Computed values

An O atom (bonded to 1 In and 2 Ga; 2.16 Å from the defect) at interstitial H (charge -1; as a hydroxyl; nearest metals Ga at 2.4 Å, In at 2.6 Å, In at 2.7 Å, In at 3.2 Å and In at 3.2 Å) in amorphous In-Ga-Zn oxide (In:Ga:Zn = 2:2:1) was studied in HSE06 on r2SCAN geometries (remark: such values missed their lab check; a learned potential made the glass; metals trap two of the electrons, and in HSE06 such forms are almost never as stable as charge +1; includes a lasting rearrangement of the glass), where its quadrupole coupling C_Q of ¹⁷O equals 4.67 MHz.
Within HSE06 on r2SCAN geometries, an O atom (bonded to 2 In and 2 Zn; 2.68 Å from the defect) at an O vacancy (charge 0; the missing O was bonded to 3 In and 1 Ga; nearest metals In at 2.0 Å, Ga at 2.0 Å, In at 2.2 Å, In at 2.5 Å and Zn at 3.5 Å) in a-InGaZnO4 (low density, 4.75 g/cc) (remark: such values missed their lab check; a learned potential made the glass) is found to have a quadrupole coupling C_Q of ¹⁷O of -3.15 MHz.
An O atom (bonded to 2 Ga and 1 Zn; to 1 In, 2 Ga and 1 Zn without the defect; 2.39 Å from the defect) at an O vacancy holding one H (charge +1; as H on metal; the missing O was bonded to 2 In and 2 Ga; nearest metals Ga at 2.1 Å, In at 2.2 Å, In at 2.2 Å, Ga at 2.4 Å and In at 3.5 Å) in amorphous In-Ga-Zn oxide (In:Ga:Zn = 3:2:1) was studied in LAK on r2SCAN geometries (remark: such values missed their lab check; a learned potential made the glass), where its quadrupole coupling C_Q of ¹⁷O equals 3.58 MHz.
An O atom (neighbours In at 2.04 Å (which has 5 O), In at 2.24 Å (5 O), In at 2.26 Å (6 O), In at 2.29 Å (7 O); 2.7 Å from the defect) at an O vacancy (charge 0; the missing O was bonded to 4 In; nearest metals In at 1.6 Å, In at 1.8 Å, In at 2.4 Å, In at 2.5 Å and In at 3.7 Å) in non-crystalline In2O3 was studied in DFT (r2SCAN) (remark: such values missed their lab check; a learned potential made the glass), where its quadrupole coupling C_Q of ¹⁷O equals 3.38 MHz and its field-gradient asymmetry η equals 0.38.
An O atom (bonded to 2 In and 1 Ga; 3.41 Å from the defect) at an O vacancy (charge 0; the missing O was bonded to 2 In and 1 Ga; nearest metals Ga at 1.6 Å, In at 2.0 Å, In at 2.6 Å, In at 2.9 Å and In at 3.7 Å) in amorphous In-Ga mixed oxide with a molar In-to-Ga ratio of 3:1 was studied in HSE06 on r2SCAN geometries (remark: such values missed their lab check; a learned potential made the glass), where its quadrupole coupling C_Q of ¹⁷O equals 6.34 MHz.
An O atom (bonded to 1 In and 3 Zn; 3.34 Å from the defect) at interstitial H (charge +1; as a hydroxyl; nearest metals In at 2.6 Å, In at 2.7 Å, In at 2.8 Å, Ga at 2.8 Å and In at 2.9 Å) in non-crystalline In–Ga–Zn oxide with [In]:[Ga]:[Zn] = 3:1:2 was studied in LAK on r2SCAN geometries (remark: such values missed their lab check; a learned potential made the glass; the sign means little, as η is near 1), where its quadrupole coupling C_Q of ¹⁷O equals -1.82 MHz.
An O atom (bonded to 3 Ga; 3.56 Å from the defect) at an O vacancy holding one H (charge +1; as H on metal; the missing O was bonded to 3 Ga; nearest metals Ga at 1.7 Å, Ga at 1.8 Å, Ga at 2.4 Å, Ga at 3.0 Å and Ga at 3.1 Å) in non-crystalline Ga2O3 was studied in HSE06 on r2SCAN geometries (remark: such values missed their lab check; a learned potential made the glass; includes a lasting rearrangement of the glass), where its quadrupole coupling C_Q of ¹⁷O equals 5.72 MHz.
Within r2SCAN with semicore states, an O atom (bonded to 2 Ga at 1.78 to 1.80 Å) in amorphous In-Ga-Zn oxide (In:Ga:Zn = 3:1:1) (defect-free, quenched sample 3) (remark: such values missed their lab check; a learned potential made the glass; the sign means little, as η is near 1) is found to have a quadrupole coupling C_Q of ¹⁷O of -5.15 MHz.
Within LAK on r2SCAN geometries, an O atom (bonded to 3 Ga at 1.78 to 2.11 Å) in amorphous Ga-Zn mixed oxide with a molar Ga-to-Zn ratio of 5:1 (melt-quench model no. 1, without defects) (remark: such values missed their lab check; a learned potential made the glass) is found to have a quadrupole coupling C_Q of ¹⁷O of 4.97 MHz.
Within DFT (r2SCAN), an O atom (bonded to 1 Ga and 3 Zn; 3.67 Å from the defect) at interstitial H (charge +1; as a hydroxyl; nearest metals Zn at 2.5 Å, Zn at 2.5 Å, Zn at 2.5 Å, In at 2.6 Å and In at 2.7 Å) in non-crystalline In–Ga–Zn oxide with [In]:[Ga]:[Zn] = 2:1:2 (remark: such values missed their lab check; a learned potential made the glass; the structure isn't a minimum in HSE06) is found to have a quadrupole coupling C_Q of ¹⁷O of 2.74 MHz and a field-gradient asymmetry η of 0.72.
An O atom (bonded to 3 Ga; 2.40 Å from the defect) at an O vacancy holding one H (charge +1; as H on metal; the missing O was bonded to 2 In and 1 Ga; nearest metals Ga at 1.8 Å, In at 2.1 Å, In at 2.2 Å, Ga at 3.1 Å and Ga at 3.2 Å) in non-crystalline In–Ga–Zn oxide with [In]:[Ga]:[Zn] = 1:3:2 was studied in LAK on r2SCAN geometries (remark: such values missed their lab check; a learned potential made the glass), where its quadrupole coupling C_Q of ¹⁷O equals 3.96 MHz.
Within LAK on r2SCAN geometries, an O atom (bonded to 2 Ga and 1 Zn; 2.53 Å from the defect) at an O vacancy holding two H (charge 0; as two H on metals; the missing O was bonded to 2 Ga and 2 Zn; nearest metals Ga at 1.9 Å, Zn at 2.3 Å, Zn at 2.7 Å, Zn at 3.0 Å and Ga at 3.0 Å) in amorphous Ga-Zn mixed oxide with a molar Ga-to-Zn ratio of 1:1 (remark: such values missed their lab check; a learned potential made the glass) is found to have a quadrupole coupling C_Q of ¹⁷O of 4.31 MHz.
Within HSE06 on r2SCAN geometries, an O atom (bonded to 3 In and 1 Zn; 3.67 Å from the defect) at an O vacancy holding one H (charge -1; as H on metal; the missing O was bonded to 1 In and 2 Ga; nearest metals Zn at 1.7 Å, In at 1.8 Å, In at 2.3 Å, In at 2.4 Å and Ga at 3.5 Å) in non-crystalline In–Ga–Zn oxide with [In]:[Ga]:[Zn] = 4:1:1 (remark: such values missed their lab check; a learned potential made the glass; metals trap two of the electrons, and in HSE06 such forms are almost never as stable as charge +1) is found to have a quadrupole coupling C_Q of ¹⁷O of 2.23 MHz.
An O atom (bonded to 2 In and 2 Zn; 3.84 Å from the defect) at interstitial H (charge -1; as H on metal; nearest metals Zn at 1.7 Å, Zn at 1.8 Å, In at 2.1 Å, In at 3.1 Å and In at 3.3 Å) in non-crystalline In–Ga–Zn oxide with [In]:[Ga]:[Zn] = 2:1:1 was studied in LAK on r2SCAN geometries (remark: such values missed their lab check; a learned potential made the glass; usually not the lowest form at this charge), where its quadrupole coupling C_Q of ¹⁷O equals 1.41 MHz.
Within DFT (r2SCAN), an O atom (bonded to 2 In and 1 Zn; 3.41 Å from the defect) at interstitial H (charge -1; as H on metal; nearest metals Zn at 1.6 Å, In at 2.3 Å, In at 2.5 Å, Zn at 2.8 Å and In at 3.1 Å) in amorphous In-Zn mixed oxide with a molar In-to-Zn ratio of 1:2 (remark: such values missed their lab check; a learned potential made the glass; the structure isn't a minimum in HSE06; usually not the lowest form at this charge; includes a lasting rearrangement of the glass) is found to have a quadrupole coupling C_Q of ¹⁷O of 4.58 MHz and a field-gradient asymmetry η of 0.14.
An O atom (of a hydroxyl; neighbours Zn at 2.03 Å (which has 4 O), Zn at 2.04 Å (4 O), Zn at 2.09 Å (4 O); H at 1.003 Å; 1.0 Å from the defect) at interstitial H (charge +1; as a hydroxyl; nearest metals Zn at 2.3 Å, Zn at 2.4 Å, Zn at 2.4 Å, Zn at 2.6 Å and Zn at 2.6 Å) in amorphous In-Zn mixed oxide with a molar In-to-Zn ratio of 1:3 was studied in LAK on r2SCAN geometries (remark: such values missed their lab check; a learned potential made the glass), where its quadrupole coupling C_Q of ¹⁷O equals -4.22 MHz and its field-gradient asymmetry η equals 0.38.
An O atom (bonded to 1 In and 2 Ga; 1.68 Å from the defect) at interstitial H (charge +1; as a hydroxyl; nearest metals Zn at 2.3 Å, Zn at 2.4 Å, In at 2.7 Å, In at 2.8 Å and Ga at 2.9 Å) in non-crystalline In–Ga–Zn oxide with [In]:[Ga]:[Zn] = 4:2:3 was studied in DFT (r2SCAN) (remark: such values missed their lab check; a learned potential made the glass; the structure isn't a minimum in HSE06; includes a lasting rearrangement of the glass), where its quadrupole coupling C_Q of ¹⁷O equals -4.24 MHz and its field-gradient asymmetry η equals 0.87.
An O atom (bonded to 3 In at 2.10 to 2.18 Å) in amorphous In-Ga oxide (In:Ga = 1:1) (defect-free, quenched sample 4) was studied in r2SCAN with semicore states (remark: such values missed their lab check; a learned potential made the glass), where its quadrupole coupling C_Q of ¹⁷O equals 5.64 MHz.
Within DFT (r2SCAN), an O atom (bonded to 1 In, 1 Ga and 2 Zn; 2.64 Å from the defect) at an O vacancy holding one H (charge -1; as H on metal; the missing O was bonded to 1 In, 1 Ga and 2 Zn; nearest metals Zn at 1.9 Å, Ga at 1.9 Å, In at 2.2 Å, Zn at 2.3 Å and Zn at 3.4 Å) in non-crystalline In–Ga–Zn oxide with [In]:[Ga]:[Zn] = 5:1:6 (remark: such values missed their lab check; a learned potential made the glass; it may ionize in a larger cell; metals trap two of the electrons, and in HSE06 such forms are almost never as stable as charge +1) is found to have a quadrupole coupling C_Q of ¹⁷O of -2.68 MHz and a field-gradient asymmetry η of 0.69.
An O atom (bonded to 3 In and 1 Zn at 2.08 to 2.21 Å) in amorphous In-Ga-Zn oxide (In:Ga:Zn = 10:1:1) (defect-free, quenched sample 4) was studied in DFT (r2SCAN) (remark: such values missed their lab check; a learned potential made the glass), where its quadrupole coupling C_Q of ¹⁷O equals 2.75 MHz and its field-gradient asymmetry η equals 0.60.
Within HSE06 on r2SCAN geometries, an O atom (bonded to 2 In, 1 Ga and 1 Zn at 1.96 to 2.48 Å) in non-crystalline In–Ga–Zn oxide with [In]:[Ga]:[Zn] = 2:3:1 (melt-quench model no. 2, without defects) (remark: such values missed their lab check; a learned potential made the glass) is found to have a quadrupole coupling C_Q of ¹⁷O of 3.75 MHz.
Within DFT (r2SCAN), an O atom (bonded to 1 Ga and 2 Zn; 2.72 Å from the defect) at an O vacancy holding one H (charge -1; as H on metal; the missing O was bonded to 4 Zn; nearest metals Zn at 1.7 Å, Zn at 2.1 Å, Zn at 2.2 Å, Zn at 2.7 Å and Ga at 3.1 Å) in amorphous Ga-Zn mixed oxide with a molar Ga-to-Zn ratio of 1:5 (remark: such values missed their lab check; a learned potential made the glass; it may ionize in a larger cell; metals trap two of the electrons, and in HSE06 such forms are almost never as stable as charge +1) is found to have a quadrupole coupling C_Q of ¹⁷O of 4.56 MHz and a field-gradient asymmetry η of 0.69.
Within LAK on r2SCAN geometries, an O atom (bonded to 1 Ga and 3 Zn; 3.34 Å from the defect) at an O vacancy (charge 0; the missing O was bonded to 3 Ga; nearest metals Ga at 1.5 Å, Ga at 1.7 Å, Ga at 2.3 Å, Ga at 3.1 Å and Zn at 3.1 Å) in non-crystalline In–Ga–Zn oxide with [In]:[Ga]:[Zn] = 1:4:1 (remark: such values missed their lab check; a learned potential made the glass; the sign means little, as η is near 1) is found to have a quadrupole coupling C_Q of ¹⁷O of -2.86 MHz.
Within LAK on r2SCAN geometries, an O atom (bonded to 2 In and 1 Ga; 2.84 Å from the defect) at an O vacancy (charge +2; the missing O was bonded to 2 In and 1 Ga; nearest metals Ga at 2.1 Å, In at 2.4 Å, In at 2.7 Å, Ga at 3.0 Å and Ga at 3.4 Å) in amorphous In-Ga mixed oxide with a molar In-to-Ga ratio of 1:2 (remark: such values missed their lab check; a learned potential made the glass) is found to have a quadrupole coupling C_Q of ¹⁷O of 4.97 MHz.